{"compound": "Mg3TiNi4", "space_group": "P4/mmm", "system": "(110) surface, 4.2 Å film", "method": "PBEsol", "surface energy γ [J m-2]": 1.3}